PET-OMat-S (machine-learned potential) predicts that VIr4Pd3 (I4/mmm) has a lowest optical phonon at the zone centre (negative if imaginary) of 87.47 cm⁻¹.
SG4 gives tetragonal BiTaMg (P4/nmm) a lowest optical phonon at the zone centre (negative if imaginary) of 37.79 cm⁻¹.
r²SCAN gives BeMg2SSe2 (Imm2) a lowest optical phonon at the zone centre (negative if imaginary) of 67.72 cm⁻¹.
SevenNet-0 (machine-learned potential) gives tetragonal MgLiRbSe₂ (I4̄m2) a lowest optical phonon at the zone centre (negative if imaginary) of 39.65 cm⁻¹.
SevenNet-0 (machine-learned potential) predicts that cubic Al₄Rh₇CoMn₄ (P4̄3m) has a lowest optical phonon at the zone centre (negative if imaginary) of 80.00 cm⁻¹.
HSE06 gives Nb2MoIr (Fm-3m) a lowest optical phonon at the zone centre (negative if imaginary) of 140.1 cm⁻¹.
HSE06 predicts that Mn4AuC2As (P-6m2) (remark: doubtful) has a lowest optical phonon at the zone centre (negative if imaginary) of 63.53 cm⁻¹.
PBEsol predicts that PuIr3B2 (P6/mmm) (+2.4% biaxial strain in the (0001) plane, other dimensions held) has a lowest optical phonon at the zone centre (negative if imaginary) of 79.98 cm⁻¹.
PBEsol predicts that Cs2PuCl6 (P-3m1) has a lowest optical phonon at the zone centre (negative if imaginary) of 38.39 cm⁻¹.
PBEsol predicts that monoclinic Ni₃Pt₃FeMn (C2/m) has a lowest optical phonon at the zone centre (negative if imaginary) of 66.01 cm⁻¹.
PBEsol gives orthorhombic Ta₅Hf₃N₈ (Amm2) a lowest optical phonon at the zone centre (negative if imaginary) of 113.3 cm⁻¹.
PBEsol predicts that Ba2SbBr (R-3m) has a lowest optical phonon at the zone centre (negative if imaginary) of 63.31 cm⁻¹.
SevenNet-0+D3(BJ) (machine-learned potential) gives triclinic C₂₆H₂₆S₂ (P1̄) (remark: doubtful: it relaxed to a cell whose proportions differ from the given one's by over 8%) a lowest optical phonon at the zone centre (negative if imaginary) of 43.41 cm⁻¹.
PET-MAD-S 1.6+D3(BJ) (machine-learned potential) predicts that triclinic C₂₂H₄F₈O₂ (P1̄) (4 GPa) has a lowest optical phonon at the zone centre (negative if imaginary) of 56.54 cm⁻¹.
PBEsol gives UNi5 (F-43m) (+2% biaxial strain in the (001) plane) a lowest optical phonon at the zone centre (negative if imaginary) of 84.09 cm⁻¹.
r²SCAN+D3(BJ) predicts that monoclinic AgSbS₁₆F₆ (C2/c) has a lowest optical phonon at the zone centre (negative if imaginary) of 24.21 cm⁻¹.